hydroxylated (010) face of beta-Ga<sub>2</sub>O<sub>3</sub> bearing 5.8 terminal and 5.8 bridging OH groups per square nanometer, surface Ga atom (bonded to 5 O, and to Cl of the adsorbate; 1.8 Å below the adsorbate-free surface's top heavy atom) beside the adsorbed product of the step O-H* + AlCl3 → O-AlCl2* + HCl, adsorbate coverage of 0.73 per nm² | HSE06 ΔSCF on r2SCAN+rVV10 geometries (remark: its lab check passed, but had no case like this; the product may have lower forms) | core-level Ga 2p3/2 binding-energy shift (relative to the substrate's own line) 0.07 eV
clean (110)-oriented GaAs surface, surface Ga atom (bonded to 3 As, and to N of the adsorbate; 0.3 Å below the adsorbate-free surface's top heavy atom; one of 2 alike) beside intact adsorbed Ti(NMe2)4, adsorbate coverage of 0.74 per nm² | HSE06 ΔSCF on r2SCAN+rVV10 geometries (remark: its lab check passed, but had no case like this) | core-level Ga 2p3/2 binding-energy shift (relative to the substrate's own line) -0.06 eV
amorphous InGaZnO<sub>4</sub> surface at a coverage of 6.9 OH per nm², surface Ga atom (bonded to 3 O, and to N of the adsorbate; 1.1 Å below the adsorbate-free surface's top heavy atom) beside the adsorbed product of the step O-Hf(NEtMe)3* + H2O → O-Hf(NEtMe)2(OH)* + HNEtMe (earlier: Hf(NEtMe)4 binds at O-H and loses NEtMe as HNEtMe), adsorbate coverage of 0.86 per nm² | PBEsol ΔSCF on r2SCAN+rVV10 geometries (remark: its lab check passed, but had no case like this; one small patch, and a learned potential made the glass; the surface is metastable, as it has a lower form; the product may have lower forms) | core-level Ga 2p3/2 binding-energy shift (relative to the substrate's own line) 0.22 eV
clean (10-10)-oriented GaN surface, surface Ga atom (bonded to 3 N, and to N of the adsorbate; 0.1 Å below the adsorbate-free surface's top heavy atom; one of 2 alike) beside reacted SiH(NMe2)3 (split into C4H13N2Si (on Ga and N) and C2H6N (on Ga)), adsorbate coverage of 1.01 per nm² | r2SCAN ΔSCF on r2SCAN+rVV10 geometries (remark: its lab check passed, but had no case like this; other products may be lower) | core-level Ga 2p3/2 binding-energy shift (relative to the substrate's own line) 0.17 eV | initial-state part of the Ga 2p3/2 shift (relative to the substrate's own line) 0.07 eV | final-state (screening) part of the Ga 2p3/2 shift (relative to the substrate's own line) 0.10 eV
α-cristobalite SiO2(101) with 4.9 single silanols per nm², Ga atom (in C2H4Ga; bonded to 2 C, and to 2 O of the surface) of the adsorbed product of the step O-GaEt2* → O-Ga(CH2CH2)* + C2H6 (earlier: GaEt3 binds at O-H and loses Et as C2H6), coverage 0.61 per nm² | r2SCAN ΔSCF on r2SCAN+rVV10 geometries (remark: not checked against measurements; the product may have lower forms) | core-level Ga 2p3/2 binding-energy shift (relative to Ga bonded to 3 C in gaseous GaEt3) 0.38 eV | initial-state part of the Ga 2p3/2 shift (relative to Ga bonded to 3 C in gaseous GaEt3) 0.75 eV | final-state (screening) part of the Ga 2p3/2 shift (relative to Ga bonded to 3 C in gaseous GaEt3) -0.37 eV